First-principles data

| crystal | symmetry | theory | remark | ΔEf [eV atom⁻¹] |
|---|---|---|---|---|
| Hf2SSe3 | C2 | DFT (PBE) | doubtful: it includes the strain energy of another functional's geometry | -1.06 |
| RuIn2 intermetallic | Fddd | MACE-MPA-0 (machine-learned potential) | - | 0.08 |